DFT results

| Crystal | Symmetry | Theory | Result |
|---|---|---|---|
| Sc6ZnAl5 | Cmmm | r2SCAN | second-order elastic constant C11 184 GPa; second-order elastic constant C12 -9.1 GPa; second-order elastic constant C13 72.9 GPa; second-order elastic constant C22 184 GPa; second-order elastic constant C23 71.3 GPa; second-order elastic constant C33 103 GPa |
| Mo2Rh2Pt5 | C2/m | r2SCAN | second-order elastic constant C46 7.9 GPa |
| BaSrAu2P2 | P-3m1 | r2SCAN | second-order elastic constant C11 143 GPa; second-order elastic constant C12 46.0 GPa; second-order elastic constant C13 37.0 GPa; second-order elastic constant C33 93.4 GPa; second-order elastic constant C44 34.3 GPa; second-order elastic constant C14 4.0 GPa |
| Hf3Ni4Si2 | P-62m | r2SCAN | second-order elastic constant C11 266 GPa; second-order elastic constant C12 104 GPa; second-order elastic constant C13 166 GPa; second-order elastic constant C33 223 GPa; second-order elastic constant C44 119 GPa |